Calculated properties

Crystal & Symmetry & Theory & Remark & Direction-averaged hole mass mh (harmonic mean) [m_0] \\
\hline
CdRb2I3Cl & Immm & r2SCAN & doubtful & 1.413 \\